First-principles data

formula; space group; method; result
LiOsWO6; No. 102; DFT-r2SCAN; net magnetization 0.00 μ_B/atom
MnP2O7; P63/m; r2SCAN+U; "average Bader volume of Mn 6.5 Å^3; average Bader volume of P 2.8 Å^3; average Bader volume of O 14.7 Å^3"
C10H8F2O2; No. 2; DFT-HSE06; calculated energy band gap 6.12 eV
Cr2MnFeN; No. 123; DFT-r2SCAN; bulk modulus B_0 138 GPa
HoOsB4; Pbam; DFT-r2SCAN; "closest B–B contact distance 1.72 Å; d_NN(Os–B) 2.25 Å; d_NN(Ho–B) 2.63 Å"
CaPaBr6; No. 12; r2SCAN+rVV10; Pa atomic magnetic moment μ(Pa) 0.97 μB
SrMnB2O5; Pbca; r2SCAN+U shifted to the HSE06 gap; "n_∞ 1.71; clamped-ion dielectric permittivity ε(∞) 2.94; index of refraction n for 589 nm light 1.73; zero-frequency electronic birefringence Δn(0) 0.037; birefringence Δn at 589 nm 0.038; Abbe value 58"
Ag2SbS3; No. 71; DFT-r2SCAN; "L* value 66; CIELAB a* 1; CIELAB b* (+ yellow, − blue) -11; chroma in the CIE L*a*b* colour space 11"